Formula	System	Theory	Remark	Thermochemical threshold E<sub>th</sub>(0 K) [eV]
gas-phase ion-pair formation e⁻ + InH2(OiPr) → InH(OiPr)⁺ + H⁻ + e⁻	-	PBE0-D3(BJ)//ωB97X-D3(BJ)	not checked against measurements	8.92
the gas-phase dissociative electron attachment e⁻ + GeH2(NH2) → GeH(NH2) + H⁻	-	CCSD(T)//ωB97X-D3(BJ)	not checked against measurements	0.96
gas-phase dissociative electron attachment e⁻ + Cu(NH2)(acac) → Cu(acac) + NH2⁻	acac: acetylacetonato	r2SCAN-D4//ωB97X-D3(BJ)	not checked against measurements; the double hybrid and the other functionals disagree	2.21
fragmentation of an isolated Si(SiH<sub>3</sub>)<sub>3</sub> molecule into Si(SiH<sub>3</sub>)<sub>2</sub>⁻ and SiH<sub>3</sub> upon electron attachment	-	ωB97M-V//ωB97X-D3(BJ)	not checked against measurements	0.59
gas-phase ion-pair formation e⁻ + ZnEtF → ZnF⁻ + C2H5⁺ + e⁻	-	PBE0-D3(BJ)//ωB97X-D3(BJ)	not checked against measurements	9.17
VOCl + O⁺ + 2e⁻ channel in the electron ionization of gas-phase VO<sub>2</sub>Cl	-	r2SCAN-D4//ωB97X-D3(BJ)	not checked against measurements	19.69
electron-induced heterolytic cleavage of gas-phase Sb(NH<sub>2</sub>) into the Sb cation and the NH<sub>2</sub> anion	-	B2GP-PLYP-D3(BJ)//ωB97X-D3(BJ)	not checked against measurements; a ground state's spin is unsure; an atom's spin-orbit lowering may be too small	10.29
Cr(OH) + O⁺ + 2e⁻ channel in the electron ionization of gas-phase CrO(OH)	-	CCSD(T)//ωB97X-D3(BJ)	not checked against measurements; a large triples correction	19.15
gas-phase dissociative electron attachment e⁻ + Ir(CNMe) → Ir⁻ + CNMe	CNMe: methyl isocyanide	B2GP-PLYP-D3(BJ)//ωB97X-D3(BJ)	not checked against measurements	1.47
gas-phase dissociative electron attachment e⁻ + GeMe3Cl → GeMe3 + Cl⁻	-	r2SCAN-D4//ωB97X-D3(BJ)	not checked against measurements	0.87
gas-phase dissociative ionization e⁻ + AlMe2(OiPr) → AlMe2 + OiPr⁺ (rearranged) + 2 e⁻	-	ωB97M-V//ωB97X-D3(BJ)	not checked against measurements	10.70
the gas-phase dissociative electron attachment e⁻ + RuOBr → RuBr + O⁻	-	PBE0-D3(BJ)//ωB97X-D3(BJ)	not checked against measurements; a ground state's spin is unsure	3.16
gas-phase dissociative electron attachment e⁻ + Me2S → CH3SCH2⁻ (rearranged) + H	parent molecule: dimethyl sulfide	r2SCAN-D4//ωB97X-D3(BJ)	not checked against measurements	1.70
the gas-phase dissociative ionization e⁻ + LaCl2 → LaCl⁺ + Cl + 2 e⁻	-	r2SCAN-D4//ωB97X-D3(BJ)	not checked against measurements	10.93
the gas-phase ion-pair formation e⁻ + IrF(CO)3 → IrF(CO)2⁻ + CO⁺ + e⁻	-	PBE0-D3(BJ)//ωB97X-D3(BJ)	not checked against measurements	13.61
process H<sub>2</sub>NCH<sub>2</sub>CH<sub>2</sub>NH<sub>2</sub>(g) + e⁻ → NH<sub>2</sub>CH<sub>2</sub>CH<sub>2</sub>NH⁺(g, rearranged) + H(g) + 2e⁻	parent molecule: ethylenediamine	r2SCAN-D4//ωB97X-D3(BJ)	-	9.15